{"compound": "LiBa3Ti5Ta3O21", "space_group": "Cmc21", "system": "element: Ti", "method": "r2SCAN, harmonic", "softest optical mode frequency at the Γ point (r2SCAN, negative for an unstable mode) [cm⁻¹]": 55, "ω_max(Γ) (r2SCAN, no LO-TO splitting) [cm⁻¹]": 899, "ω_min at cell-doubling q-points (r2SCAN, negative if imaginary) [cm⁻¹]": 47, "frequency of the most unstable phonon mode from r2SCAN (negative, or 0 if all modes are stable) [cm⁻¹]": 0, "highest phonon frequency calculated with r2SCAN [cm⁻¹]": 900, "⟨ω_ph⟩ (r2SCAN) [cm⁻¹]": 355}